Sc5GaN6 in P-3m1, neutral N vacancy (site 3 of 3), 48-atom cell, from the pure elements; r²SCAN+D3(BJ)-ATM (remark: doubtful: it includes the strain energy of another functional's geometry); defect formation energy: 2.7 eV
CsLiSO4 in P63, neutral O interstitial, 28-atom cell, from the pure elements; r²SCAN+D3(BJ) (remark: doubtful: it includes the strain energy of another functional's geometry); defect formation energy: 1.9 eV
WSe2, neutral Se-on-W antisite in a sheet, 36-atom cell, W-rich; GGA-PBEsol; defect formation energy: 5.7 eV
ScIn2AlO6 in R3, neutral In vacancy (site 1 of 2), 40-atom cell, from the pure elements; MACE-MPA-0 (machine-learned potential); defect formation energy: 6.9 eV
NbP in I41md, neutral interstitial Li atom (Li_i), P-rich limit, 36-atom supercell; GGA-PBE (remark: doubtful: it includes the strain energy of another functional's geometry); defect formation energy: 1.2 eV
CuSr2AsO6 in Fm-3m, neutral O self-interstitial (O_i), 40-site supercell, all Δμ = 0 relative to the elemental phases; r²SCAN (remark: doubtful: it includes the strain energy of another functional's geometry); defect formation energy: 3.4 eV
GeSi5 in Imm2, neutral Ge vacancy (V_Ge), Si-rich limit, 30-atom supercell; rev-vdW-DF2 (remark: doubtful: it includes the strain energy of another functional's geometry); defect formation energy: 3.3 eV
scheelite ZrGeO4, neutral Ge vacancy (V_Ge), 24-site supercell, all Δμ = 0 relative to the elemental phases; GGA-PBEsol (remark: doubtful); defect formation energy: 11.3 eV
ZrHfSi2O8 in I-4m2, neutral O vacancy (V_O) (site 1 of 2), 36-site supercell, all Δμ = 0 relative to the elemental phases; MACE-MPA-0 (machine-learned potential); defect formation energy: 5.5 eV
ZrTiSi4 in Amm2, neutral Si vacancy (site 2 of 4), 30-atom cell, from the pure elements; LDA (remark: doubtful: it includes the strain energy of another functional's geometry); defect formation energy: 1.4 eV
Sc2CoLi in Fm-3m, neutral Sc vacancy (V_Sc), 32-site supercell, all Δμ = 0 relative to the elemental phases; GGA-PBEsol; defect formation energy: 1.9 eV
ZrHfO4 in Pmma, neutral interstitial Li atom (Li_i), 24-site supercell, all Δμ = 0 relative to the elemental phases; GGA-PBEsol; defect formation energy: 0.4 eV
Mo2SSeTe2 in P3m1, neutral Se-on-Te antisite defect (Se_Te) (site 1 of 2), 24-site supercell, all Δμ = 0 relative to the elemental phases; optB88-vdW (remark: doubtful: it includes the strain energy of another functional's geometry); defect formation energy: -1.1 eV
Cd6SSe3Te2 in P3m1, neutral Te vacancy (V_Te) (site 1 of 2), 36-site supercell, all Δμ = 0 relative to the elemental phases; GGA-PBEsol; defect formation energy: 2.0 eV
Mo3W2S3Se7 in Cm, neutral W vacancy (V_W) (next to 3 S and 3 Se), 30-site supercell, all Δμ = 0 relative to the elemental phases; rVV10 (remark: doubtful: it relaxed to a cell whose proportions differ from the given one's by over 8%); defect formation energy: 4.9 eV
PbSnGe2Se4 in Pm, neutral Pb vacancy (V_Pb), 32-site supercell, all Δμ = 0 relative to the elemental phases; LDA; defect formation energy: 2.4 eV
SiGe7 in R3m, neutral Ge vacancy (V_Ge) (site 2 of 3), +1.6% biaxial (111) strain, 32-atom supercell, Si-rich conditions; r²SCAN (remark: doubtful: it includes the strain energy of another functional's geometry); defect formation energy: 3.4 eV
Mo4SSe7 in Cm, neutral Mo vacancy (site 4 of 4), 24-atom cell, from the pure elements; rVV10 (remark: doubtful: it includes the strain energy of another functional's geometry); defect formation energy: 4.3 eV
SiGeO4 in Cmmm, neutral Si-on-Ge antisite, 24-atom cell, from the pure elements; GGA-PBE (remark: doubtful); defect formation energy: -2.9 eV
PtGe2 in Pnnm, neutral Pt-on-Ge antisite, 24-atom cell, Pt-rich; r²SCAN; defect formation energy: 0.3 eV
MoSi2-type Al2Os, neutral Al vacancy (V_Al), -1.6% biaxial (001) strain, 27-atom supercell, Os-rich conditions; GGA-PBEsol (remark: doubtful: it includes the strain energy of another functional's geometry); defect formation energy: 2.6 eV
AlGaIn3N5 in R3m, neutral N vacancy (V_N) (site 3 of 5), 30-site supercell, all Δμ = 0 relative to the elemental phases; GGA-PBE; defect formation energy: 3.6 eV
SnSiO4 in Pc, neutral O vacancy (V_O) (site 2 of 4), 24-site supercell, all Δμ = 0 relative to the elemental phases; GGA-PBEsol; defect formation energy: 3.3 eV
Sn2Si3C4Ge in Cm, neutral Ge-on-C antisite defect (Ge_C) (site 3 of 4), 30-site supercell, all Δμ = 0 relative to the elemental phases; AM05 (remark: doubtful: it includes the strain energy of another functional's geometry); defect formation energy: -0.1 eV
LiSbS2 in C2/c, neutral Sb vacancy (V_Sb), 32-site supercell, all Δμ = 0 relative to the elemental phases; SevenNet-0 (machine-learned potential); defect formation energy: 0.0 eV
ZnCd2MgO4 in Pm, neutral O vacancy (V_O) (next to 3 Cd and 1 Mg), 32-site supercell, all Δμ = 0 relative to the elemental phases; SevenNet-0 (machine-learned potential); defect formation energy: 3.2 eV
GeSc2Te4 in I-4m2, neutral Ge-on-Sc antisite defect (Ge_Sc) (site 2 of 2), 35-site supercell, all Δμ = 0 relative to the elemental phases; MACE-MPA-0 (machine-learned potential); defect formation energy: 3.0 eV
SnSi3O8 in Cmmm, neutral O vacancy (V_O) (next to 1 O, 2 Si and 1 Sn), 24-site supercell, all Δμ = 0 relative to the elemental phases; GGA-PBE; defect formation energy: 3.5 eV
SiGe in Imm2, neutral Si vacancy (V_Si) (site 3 of 5), Si-rich limit, 30-atom supercell; GGA-PBE (remark: doubtful: it includes the strain energy of another functional's geometry); defect formation energy: 2.4 eV
WNbTe4 in P-6m2, neutral Te vacancy (V_Te) (next to 3 Nb), 24-site supercell, all Δμ = 0 relative to the elemental phases; MACE-MPA-0 (machine-learned potential) (remark: doubtful: it includes the strain energy of another functional's geometry); defect formation energy: 2.4 eV
Sb2SeTe2, neutral Te-on-Se antisite defect (Te_Se) in a sheet, 35-site supercell, all Δμ = 0 relative to the elemental phases; GGA-PBEsol; defect formation energy: 0.2 eV
hexagonal-diamond Ge, neutral interstitial H atom (H_i), 36-site supercell, all Δμ = 0 relative to the elemental phases; SevenNet-l3i5 (machine-learned potential); defect formation energy: 0.8 eV